First-principles data

| Formula | Space group | System | Theory | Remark | Result |
|---|---|---|---|---|---|
| A-type lanthana | - | yttrium on the lanthanum site (YLa) | r2SCAN meta-GGA | - | Bader charge of the Y atom in charge state +2 2.20 e; Bader charge of the Y atom in charge state 0 2.20 e |
| β-Si3N4 | P63/m | Y on Si's site | r2SCAN meta-GGA | this charge state isn't settled | Bader charge of the Y atom in charge state +2 2.10 e; Bader charge of the Y atom in charge state +1 2.08 e |
| wurtzite beryllium oxide | P6<sub>3</sub>mc | yttrium on the beryllium site (YBe) | r2SCAN meta-GGA | may be far off, from a poor partition | Bader charge of the Y atom in charge state +1 2.13 e; Bader charge of the Y atom in charge state 0 1.61 e; Bader charge of the Y atom in charge state -1 1.74 e; Bader charge of the Y atom in charge state -2 1.35 e; Bader charge of the Y atom in charge state -3 1.44 e |
| cuprite copper(I) oxide | - | yttrium on the copper site (YCu) | r2SCAN meta-GGA | - | Bader charge of the Y atom in charge state +2 2.10 e |
| adsorbate-free Y<sub>2</sub>O<sub>3</sub>(111) (bixbyite) | - | top Y atom (originally bonded to 5 O) carrying 3 HCOO (the surface has 3 H on its O atoms), simulation cell with a 1.94 nm² cross-section parallel to the surface | r²SCAN+rVV10 | a state may be metastable | Bader charge of the Y atom 2.19 e; total Bader charge of the ligands -2.52 e; outward displacement of the Y atom 0.05 Å; shortest Y-surface bond distance, d<sub>min</sub> 2.08 Å; N<sub>b</sub>(Y–surface), remaining 3 |
| ZnInGaO<sub>4</sub> (indium gallium zinc oxide) | R3m | yttrium on the indium site (YIn) | r2SCAN meta-GGA | - | Bader charge of the Y atom in charge state 0 2.25 e |
| 2H-molybdenum diselenide | - | yttrium on the molybdenum site (YMo) | r²SCAN+rVV10 | - | Bader charge of the Y atom in charge state -2 1.67 e; Bader charge of the Y atom in charge state -3 1.65 e |
| YF3(010) | - | top Y atom (originally bonded to 8 F) carrying 2 Cl (the surface has 2 F fewer), 1.66 nm² cell | r²SCAN+rVV10 | - | Bader charge of the Y atom 2.40 e; total Bader charge of the ligands -1.50 e; outward displacement of the Y atom 0.02 Å; shortest Y-surface bond distance, d<sub>min</sub> 2.21 Å; N<sub>b</sub>(Y–surface), remaining 7 |
| 2H-MoTe2 | P63/mmc | Y on Mo's site | r²SCAN+rVV10 | - | Bader charge of the Y atom in charge state 0 1.63 e; Bader charge of the Y atom in charge state -1 1.61 e; Bader charge of the Y atom in charge state -2 1.59 e; Bader charge of the Y atom in charge state -3 1.57 e |
| zinc-blende GaSb | F-43m | Y on Ga's site | r²SCAN+rVV10 | - | Bader charge of the Y atom in charge state 0 1.67 e |
| C-type dysprosia | - | yttrium on the dysprosium site (YDy), 8a site, CN = 6 (O), d<sub>avg</sub> = 2.28 Å | r2SCAN meta-GGA | - | Bader charge of the Y atom in charge state 0 2.22 e |
| alpha-quartz silica | - | yttrium on the silicon site (YSi) | r2SCAN meta-GGA | this charge state isn't settled | Bader charge of the Y atom in charge state +2 2.31 e |
| cubic boron phosphide | - | yttrium on the boron site (YB) | r2SCAN meta-GGA | - | Bader charge of the Y atom in charge state +2 1.67 e; Bader charge of the Y atom in charge state +1 1.65 e; Bader charge of the Y atom in charge state 0 1.65 e |
| c-indium(III) oxide | - | yttrium on the indium site (YIn), 24d site, 6-fold O coordination, mean distance 2.19 Å | r2SCAN meta-GGA | this charge state isn't settled | Bader charge of the Y atom in charge state +2 2.21 e |
| InAl<sub>7</sub>N<sub>8</sub> | Cm | yttrium on the indium site (YIn), ordered phase of the alloy | r2SCAN meta-GGA | - | Bader charge of the Y atom in charge state 0 1.95 e |
| ScAl<sub>7</sub>N<sub>8</sub> | Cm | yttrium on the scandium site (YSc), ordered phase of the alloy | r2SCAN meta-GGA | - | Bader charge of the Y atom in charge state 0 1.95 e |